Crystal; Space group; System; Theory; Remark; Result
PbBiO2I; Cmcm; -; a photodiode's simulation (drift-diffusion, with HSE06's gap and AMSET on r²SCAN's bands); -; "photodiode bandwidth 3.98 GHz; bandwidth-efficiency product 0.221 GHz; saturation current density 3024.5 A/cm²"
Sn2La2O7; Fd-3m, No. 227; -; a photodiode's simulation (drift-diffusion, with HSE06's gap and AMSET on r²SCAN's bands); -; "photodiode bandwidth 5.39 GHz; bandwidth-efficiency product 5.39 GHz; saturation current density 544.6 A/cm²; quantum efficiency at 193 nm 100 %"
ilmenite SnZnO3; -; -; a photodiode's simulation (drift-diffusion, with HSE06's gap and AMSET on r²SCAN's bands); for evenly absorbed light, since the calculation absorbs none; "photodiode bandwidth 5.74 GHz; saturation current density 3050.5 A/cm²"
rock-salt MgS; -; -; a photodiode's simulation (drift-diffusion, with HSE06's gap and AMSET on r²SCAN's bands); -; "photodiode bandwidth 5.24 GHz; bandwidth-efficiency product 5.24 GHz; saturation current density 505.9 A/cm²; quantum efficiency at 193 nm 100 %"
Mg5CdS6; P31m; wavelength: 355, thickness: 2000, diameter: 80, bias: 5, gap: HSE06, bands: semilocal; a photodiode's simulation (drift-diffusion, with HSE06's gap and AMSET on r²SCAN's bands); for evenly absorbed light, since the calculation absorbs none; "photodiode bandwidth 0.84 GHz; saturation current density 131.4 A/cm²"
GaLa2N3; C2/c, No. 15; -; a photodiode's simulation (drift-diffusion, with HSE06's gap and carriers and r²SCAN's spectrum); for evenly absorbed light, since the calculation absorbs none; "photodiode bandwidth 12.49 GHz; saturation current density 19682.0 A/cm²"
GeSi2O6; C2, No. 5; wavelength: 248, thickness: 2000, diameter: 50, bias: 3, gap: HSE06, bands: semilocal; a photodiode's simulation (drift-diffusion, with HSE06's gap and AMSET on r²SCAN's bands); for evenly absorbed light, since the calculation absorbs none; "photodiode bandwidth 0.33 GHz; saturation current density 44.4 A/cm²"
ordered MgSn0.5Si0.5P2; I-4, No. 82; -; a photodiode's simulation (drift-diffusion, with HSE06's gap and AMSET on r²SCAN's bands); -; "photodiode bandwidth 14.30 GHz; bandwidth-efficiency product 14.30 GHz; saturation current density 1157.5 A/cm²; quantum efficiency at 213 nm 100 %"
HfS2; P-3m1; wavelength: 193, thickness: 2000, diameter: 80, bias: 5, gap: HSE06, bands: semilocal; a photodiode's simulation (drift-diffusion, with HSE06's gap and AMSET on r²SCAN's bands); -; "photodiode bandwidth 1.58 GHz; quantum efficiency at 193 nm 100 %; bandwidth-efficiency product 1.58 GHz; saturation current density 205.8 A/cm²"
InYN2; Pnma, No. 62; -; a photodiode's simulation (drift-diffusion, with HSE06's gap and AMSET on r²SCAN's bands); -; "photodiode bandwidth 3.85 GHz; bandwidth-efficiency product 3.85 GHz; saturation current density 1073.0 A/cm²; quantum efficiency at 248 nm 100 %"
β-GeS2; P21/c, No. 14; -; a photodiode's simulation (drift-diffusion, with HSE06's gap and AMSET on r²SCAN's bands); -; "photodiode bandwidth 0.42 GHz; bandwidth-efficiency product 0.06 GHz; saturation current density 55.5 A/cm²; quantum efficiency at 355 nm 15 %"
Dy3GaO6; Cmc21; -; a photodiode's simulation (drift-diffusion, with HSE06's gap and AMSET on r²SCAN's bands); -; "photodiode bandwidth 9.57 GHz; bandwidth-efficiency product 9.49 GHz; saturation current density 2266.2 A/cm²; quantum efficiency at 213 nm 99 %"
Ag3SbS4; Pmn21, No. 31; -; a photodiode's simulation (drift-diffusion, with HSE06's gap and carriers and r²SCAN's spectrum); -; "photodiode bandwidth 3.93 GHz; bandwidth-efficiency product 3.28 GHz; saturation current density 617.6 A/cm²; quantum efficiency at 980 nm 83 %"
TeS2; R-3m; -; a photodiode's simulation (drift-diffusion, with HSE06's gap and carriers and r²SCAN+rVV10's spectrum); -; "photodiode bandwidth 2.08 GHz; bandwidth-efficiency product 2.05 GHz; saturation current density 4156.1 A/cm²; quantum efficiency at 850 nm 99 %"
CuHg2AlS4; I-4; wavelength: 940, thickness: 600, diameter: 5, bias: 1.2, gap: HSE06, bands: hse06, shift: -0.11; a photodiode's simulation (drift-diffusion from r²SCAN and HSE06, with an input set by hand); with an input set by hand; "photodiode bandwidth 5.62 GHz; quantum efficiency at 940 nm 71 %; bandwidth-efficiency product 4.00 GHz; saturation current density 2952.9 A/cm²"
Mg3HgS4; P-43m; -; a photodiode's simulation (drift-diffusion, with HSE06's gap and AMSET on r²SCAN's bands); -; "photodiode bandwidth 5.77 GHz; bandwidth-efficiency product 5.77 GHz; saturation current density 361.6 A/cm²; quantum efficiency at 355 nm 100 %"